Calculated properties

InGaZnO4 quenched into the amorphous state at 3 K ps⁻¹, Zn atom (bonded to 4 O; 2.46 Å from the defect) at interstitial H (charge -1; as a hydroxyl; nearest metals Zn at 2.3 Å, Zn at 2.5 Å, In at 2.6 Å, In at 2.6 Å and Ga at 3.0 Å) by LAK on r2SCAN geometries (remark: such values missed their lab check; a learned potential made the glass; it may ionize in a larger cell; metals trap two of the electrons, and in HSE06 such forms are almost never as stable as charge +1) → quadrupole coupling C_Q of ⁶⁷Zn -23.0 MHz